Compound & Space group & Theory & Lowest direct excitonic transition energy from G₀W₀ and the Bethe–Salpeter equation [eV] & Calculated exciton binding energy included in the optical gap [eV] \\
\hline
CaHg(CO3)2 & R-3 & G0W0 with the Bethe-Salpeter equation (from r2SCAN) & 4.18 & 1.26 \\